Calculated properties

We ran optPBE-vdW on Zr₃Ti₃C₄ (space group C2) (at the lattice parameters of Zr₃Mo₃C₄) and found that its density of states within about 0.2 eV of the Fermi energy is 0.654 states/eV per atom. We ran r²SCAN on V₆RuMo (space group Amm2) and found that its density of states within about 0.2 eV of the Fermi energy is 1.017 states/eV per atom. We ran r²SCAN on Ti3Mo3Au2 (space group R32) and found that its density of states within about 0.2 eV of the Fermi energy is 0.958 states/eV per atom. When Pd5Ge2Si3 (space group P4/mmm) (on the lattice of Ru5Ge2Si3) is calculated with LDA, the density of states within about 0.2 eV of the Fermi energy is 0.296 states/eV per atom. We ran PBEsol+SOC on HfNi2Si2 (space group I4/mmm) (at 10 GPa) and found that its density of states within about 0.2 eV of the Fermi energy is 0.522 states/eV per atom. When CoPdP (space group P4/nmm) is calculated with HSE, the density of states within about 0.2 eV of the Fermi energy is 0.164 states/eV per atom. We ran WC on C49 zirconium disilicide (-3% (001) biaxial strain) and found that its density of states within about 0.2 eV of the Fermi energy is 0.205 states/eV per atom, its E_strained − E_unstrained is 25.02 meV per atom and its direction-averaged in-plane stress σip (positive for tension) is -8.262 GPa. When In₂AuAg (space group Fm-3m) is calculated with r²SCAN+SOC, the density of states within about 0.2 eV of the Fermi energy is 0.381 states/eV per atom.